Computed values

r2SCAN+rVV10 run on Pb3Zn2S5 in R3m finished: computed band gap = 1.20 eV
PBEsol+SOC run on La2PdZnO6 in R-3, No. 148 finished: computed band gap = 1.47 eV
PBEsol+DMFT run on Hf2Mo2C3 in R-3m, No. 166 finished: computed band gap = 0.00 eV
HSE06 hybrid DFT run on Cd6Zn2Se5Te3 in P3m1, No. 156 finished: computed band gap = 0.92 eV
HSE03 run on Li in Fm-3m finished: computed band gap = 0.00 eV; vs experiment: Li (bcc, Im-3m): band gap = 0 eV (a metal, no gap)
LC-ωPBE run on Zn2Ti2SnO8 in C2/m, No. 12 finished: computed band gap = 9.57 eV
WC run on Mn2Al in I4/mmm, No. 139, (110) in-plane biaxial strain of +1%, no out-of-plane cell relaxation finished: computed band gap = 0.00 eV
HISS run on CrSnS2 in R-3m, spins parallel finished: computed band gap = 0.00 eV
DFT-LDA run on GeGaPSe in P3m1, No. 156 finished: computed band gap = 0.00 eV
r2SCAN+rVV10 run on K3GaH2F4 in C2/m, No. 12 finished: computed band gap = 6.29 eV
vdW-DF3-opt2 run on VRh in Cmmm, No. 65, -2.25% [010] uniaxial strain finished: computed band gap = 0.00 eV
DSH run on LiLa2AgO2Te2 in P-4m2 finished: computed band gap = 2.89 eV
DFT-LDA run on Ni3AgIn4 in P4/mmm, No. 123, P4/mmm-type order, 33% pairs of dissimilar atoms finished: computed band gap = 0.00 eV
HSE06 hybrid DFT run on Rb2PdSSe in Imm2, No. 44 finished: computed band gap = 2.08 eV
DFT (PBEsol) run on MnB4 in Immm, No. 71, moments aligned ↑↑↓ finished: computed band gap = 0.00 eV
r2SCAN meta-GGA run on Ca2Ir2Al in Immm, No. 71 finished: computed band gap = 0.00 eV
HSE06 hybrid DFT run on Ag4Co in Ibam, No. 72, -0.75% [100] uniaxial strain finished: computed band gap = 0.00 eV
vdW-DF3-opt1 run on Ca2NiN2 in C2/m, -0.5% uniaxial strain along [010] finished: computed band gap = 0.00 eV
r2SCAN+D3(BJ) run on C4F12O5Sb2 in C2/c, at 1 GPa finished: computed band gap = 4.92 eV
r2SCAN-L run on In2Ga5P6Sb in R3m, No. 160 finished: computed band gap = 0.16 eV
r2SCANh run on C2H6Cl5SeTa in Cmc21, No. 36, -1% isotropic strain within the (001) plane finished: computed band gap = 3.22 eV
DD-RSH-CAM run on C6H6Cl6FeO9Ru2 in P-1, No. 2, external pressure of 0.5 GPa finished: computed band gap = 5.88 eV
HSE06 hybrid DFT run on K2CeAg2S4 in C2/m, No. 12, ε = -4.5% along [001], all other strain components zero finished: computed band gap = 1.44 eV
HSE12s run on TiPdGe in P-62m, No. 189, +0.8% [0001] uniaxial strain finished: computed band gap = 0.00 eV
MS-B86bl run on CoPd2Ni9 in P4/mmm, No. 123 finished: computed band gap = 0.00 eV
OFR2 run on BiTe in Fm-3m, No. 225, +1.5% isotropic strain within the (001) plane finished: computed band gap = 0.00 eV
HSE06 hybrid DFT run on SrCaMgAl7 in P-4m2, No. 115 finished: computed band gap = 0.00 eV
LDA+U run on SnHfO4 in Cc, No. 9 (remark: doubtful: it relaxed to a cell whose proportions differ from the given one's by over 8%) finished: computed band gap = 3.69 eV
DFT (PBEsol) run on Nb2MoAl12 in Cm, No. 8 finished: computed band gap = 0.00 eV
DFT (PBEsol) run on BaMg5Au2 in Immm, No. 71 finished: computed band gap = 0.00 eV
PBEsol+D3(BJ) run on Tl3Ga3Se4Te2, 2D sheet finished: computed band gap = 0.57 eV
HISS run on Ti6CuRhPt4 in Pmmm, No. 47 finished: computed band gap = 0.00 eV